trigonal HfSi2C3 (P3m1, #156) was studied in r2SCAN meta-GGA, where its formation energy per atom equals -0.2 eV atom⁻¹.
cubic Zn3BeS4 (P-43m, #215) (+1.6% uniaxial strain along [001], other dimensions held) was studied in r2SCAN meta-GGA, where its static dielectric constant κ equals 8.